First-principles data

amorphous indium zinc oxide with an atomic In:Zn ratio of 5:1, In atom (bonded to 4 O and 1 H; to 6 O without the defect; 1.91 Å from the defect) at an O vacancy holding one H (charge +1; as H on metal; the missing O was bonded to 4 In; nearest metals In at 2.0 Å, In at 2.3 Å, In at 2.5 Å, In at 2.9 Å and Zn at 3.4 Å)
functional: LAK on r2SCAN geometries
remark: such values missed their lab check, which had only other elements; a learned potential made the glass
¹¹⁵In quadrupolar coupling constant C_Q: 138 MHz

amorphous In-Ga-Zn-O (In:Ga:Zn = 10:1:1), In atom (bonded to 6 O; 3.23 Å from the defect) at an O vacancy with one H 3.6 Å away (charge -1; as H on metal; the missing O was bonded to 3 In and 1 Zn; the metals nearest to the vacant site are In at 1.7 Å, In at 2.0 Å, In at 2.3 Å, In at 3.5 Å and In at 3.9 Å)
functional: LAK on r2SCAN geometries
remark: such values missed their lab check, which had only other elements; a learned potential made the glass; it may ionize in a larger cell; metals trap two of the electrons, and in HSE06 such forms are almost never as stable as charge +1
¹¹⁵In quadrupolar coupling constant C_Q: -179 MHz

amorphous In-Ga oxide (In:Ga = 3:1), In atom (bonded to 6 O; 3.78 Å from the defect) at an O vacancy with one H 3.2 Å away (charge -1; as H on metal; the missing O was bonded to 4 In; the metals nearest to the vacant site are In at 1.8 Å, In at 1.8 Å, In at 2.4 Å, In at 3.8 Å and In at 3.8 Å)
functional: DFT-r2SCAN
remark: such values missed their lab check, which had only other elements; a learned potential made the glass; metals trap two of the electrons, and in HSE06 such forms are almost never as stable as charge +1
¹¹⁵In quadrupolar coupling constant C_Q: 173 MHz
EFG tensor asymmetry: 0.60

amorphous In-Ga oxide (In:Ga = 1:1), In atom (bonded to 5 O at 2.04 to 2.36 Å), defect-free, quenched sample 6
functional: DFT-r2SCAN
remark: such values missed their lab check, which had only other elements; a learned potential made the glass; the sign means little, as η is near 1
¹¹⁵In quadrupolar coupling constant C_Q: 261 MHz
EFG tensor asymmetry: 0.93

amorphous indium zinc oxide with an atomic In:Zn ratio of 2:1, In atom (bonded to 6 O at 2.08 to 2.42 Å), defect-free, melt-quenched sample 5
functional: HSE06 on r2SCAN geometries
remark: such values missed their lab check, which had only other elements; a learned potential made the glass
¹¹⁵In quadrupolar coupling constant C_Q: -166 MHz

amorphous indium gallium oxide with an atomic In:Ga ratio of 2:1, In atom (bonded to 4 O; to 5 O without the defect; 3.47 Å from the defect) at interstitial H (charge -1; as H on metal; nearest metals In at 1.8 Å, In at 2.0 Å, Ga at 2.7 Å, In at 3.5 Å and In at 3.6 Å)
functional: DFT-r2SCAN
remark: such values missed their lab check, which had only other elements; a learned potential made the glass; usually not the lowest form at this charge; includes a lasting rearrangement of the glass
¹¹⁵In quadrupolar coupling constant C_Q: -296 MHz
EFG tensor asymmetry: 0.54

amorphous In-Ga-Zn-O (In:Ga:Zn = 2:1:3), In atom (bonded to 6 O; 3.63 Å from the defect) at two interstitial H from a split H2 (charge 0; as one H on metal and a hydroxyl; the metals nearest to either H are Zn at 1.7 Å, Zn at 1.8 Å, Zn at 2.2 Å, In at 2.6 Å and In at 2.8 Å)
functional: LAK on r2SCAN geometries
remark: such values missed their lab check, which had only other elements; a learned potential made the glass
¹¹⁵In quadrupolar coupling constant C_Q: 94 MHz

In2O3 in the amorphous state, In atom (bonded to 5 O; 2.97 Å from the defect) at interstitial H (charge -1; as a hydroxyl; nearest metals In at 2.4 Å, In at 2.5 Å, In at 2.7 Å, In at 2.9 Å and In at 2.9 Å)
functional: LAK on r2SCAN geometries
remark: such values missed their lab check, which had only other elements; a learned potential made the glass; it may ionize in a larger cell; metals trap two of the electrons, and in HSE06 such forms are almost never as stable as charge +1; includes a lasting rearrangement of the glass
¹¹⁵In quadrupolar coupling constant C_Q: 214 MHz

amorphous In-Ga-Zn-O (In:Ga:Zn = 4:1:1), In atom (bonded to 6 O at 2.07 to 2.48 Å), defect-free, melt-quenched sample 5
functional: DFT-r2SCAN
remark: such values missed their lab check, which had only other elements; a learned potential made the glass
¹¹⁵In quadrupolar coupling constant C_Q: -161 MHz
EFG tensor asymmetry: 0.78

amorphous In-Zn oxide (In:Zn = 1:2), In atom (bonded to 5 O; 2.79 Å from the defect) at an O vacancy (charge +2; the missing O was bonded to 2 In and 2 Zn; nearest metals Zn at 2.2 Å, Zn at 2.7 Å, In at 2.8 Å, In at 3.0 Å and Zn at 3.1 Å)
functional: DFT-r2SCAN
remark: such values missed their lab check, which had only other elements; a learned potential made the glass
¹¹⁵In quadrupolar coupling constant C_Q: -128 MHz
EFG tensor asymmetry: 0.78

amorphous In-Ga-Zn oxide (In:Ga:Zn = 3:2:1), In atom (bonded to 6 O; 3.63 Å from the defect) at interstitial H (charge -1; as H on metal; nearest metals In at 1.8 Å, Zn at 2.1 Å, Ga at 2.7 Å, Zn at 3.1 Å and Ga at 3.5 Å)
functional: DFT-r2SCAN
remark: such values missed their lab check, which had only other elements; a learned potential made the glass; usually not the lowest form at this charge; the sign means little, as η is near 1
¹¹⁵In quadrupolar coupling constant C_Q: 150 MHz
EFG tensor asymmetry: 0.96

amorphous In-Ga-Zn-O (In:Ga:Zn = 3:1:1), In atom (bonded to 6 O at 2.09 to 2.37 Å) (the higher in coupling of 2 such), defect-free, melt-quenched sample 6
functional: DFT-r2SCAN
remark: such values missed their lab check, which had only other elements; a learned potential made the glass
¹¹⁵In quadrupolar coupling constant C_Q: 218 MHz
EFG tensor asymmetry: 0.63

amorphous In-Ga oxide (In:Ga = 1:2), In atom (bonded to 6 O; 2.87 Å from the defect) at interstitial H (charge -1; as a hydroxyl; nearest metals Ga at 2.4 Å, Ga at 2.5 Å, Ga at 2.6 Å, Ga at 2.6 Å and In at 2.8 Å)
functional: HSE06 on r2SCAN geometries
remark: such values missed their lab check, which had only other elements; a learned potential made the glass; metals trap two of the electrons, and in HSE06 such forms are almost never as stable as charge +1; includes a lasting rearrangement of the glass; the sign means little, as η is near 1
¹¹⁵In quadrupolar coupling constant C_Q: -127 MHz